DFT results

Q: What does r²SCAN give for the 56° asymmetrical (-7 -3 2)//(-3 -1 6) grain boundary of CuAl₂ (θ phase)?
A: The excess volume per area is -0.02 Å, the shortest Al-Al distance is 2.47 Å, the shortest Al-Cu distance is 2.36 Å and the shortest Cu-Cu distance is 2.36 Å.